[LAK on r2SCAN geometries] amorphous Ga-Zn-O with Ga:Zn = 5:1, O atom (bonded to 3 Ga; 2.24 Å from the defect) at interstitial H (charge -1; as H on metal; nearest metals Ga at 1.7 Å, Ga at 1.9 Å, Ga at 2.7 Å, Ga at 3.3 Å and Ga at 3.4 Å) (remark: such values missed their lab check; a learned potential made the glass; usually not the lowest form at this charge): quadrupole coupling C_Q of ¹⁷O = 5.21 MHz
[r2SCAN] amorphous Ga-Zn-O with Ga:Zn = 2:1, O atom (bonded to 2 Ga and 1 Zn; 2.75 Å from the defect) (the lower in coupling of 2 such) at an O vacancy (charge 0; the missing O was bonded to 3 Ga; nearest metals Ga at 1.4 Å, Ga at 1.6 Å, Ga at 2.0 Å, Zn at 3.4 Å and Ga at 3.5 Å) (remark: such values missed their lab check; a learned potential made the glass): quadrupole coupling C_Q of ¹⁷O = 4.87 MHz, field-gradient asymmetry η = 0.54